Calculated properties

* zinc-blende InP in F-43m, interstitial Ag atom (Ag(i)), in the growth that favours it most, with chemical potentials relative to the elements of 0 eV for Ag: r2SCAN+rVV10 with HSE06 band edges (remark: a lower state may be missing; not checked against measurements) defect formation energy ΔH_D,q (q = +1, E_F = E_V) 0.57 eV, formation energy ΔE_f with the Fermi level at the center of the bandgap 1.28 eV
* greenockite (CdS), S-site Sb (Sb(S)), in the growth that favours it most, with chemical potentials relative to the elements of -0.16 eV for Sb and -1.57 eV for S: r2SCAN+rVV10 with HSE06 band edges + a polaron self-interaction correction (remark: not checked against measurements) defect formation energy ΔH_D,q (q = 0, E_F = E_V) 1.49 eV, formation energy ΔE_f with the Fermi level at the center of the bandgap 1.49 eV
* B4 ZnO, O-site C (C(O)), in the growth that favours it most, with chemical potentials relative to the elements of 0 eV for C and -3.28 eV for O: r2SCAN with HSE06 band edges (remark: the defect may not keep this charge in a larger cell; not checked against measurements) defect formation energy ΔH_D,q (q = -2, E_F = E_V) 9.62 eV
* β-Si3N4 in P63/m, Er on Si's site, in the growth that favours it most, with chemical potentials relative to the elements of -3.07 eV for Er and -1.6 eV for Si: r2SCAN with HSE06 band edges (remark: not converged with the cell's size; the guest's 4f shell is frozen; not checked against measurements) defect formation energy ΔH_D,q (q = 0, E_F = E_V) 5.09 eV, defect formation energy ΔH_D,q (q = -1, E_F = E_V) 5.89 eV, formation energy ΔE_f with the Fermi level at the center of the bandgap 3.01 eV